compound	space group	system	method	calculated band gap of a free layer [eV]
PbZnCaAs2	R-3m	-	rev-vdW-DF2	0.68
BiSbSe2S	P-6m2	orbitals: Bi S Sb Se	r2SCAN+D4	0.98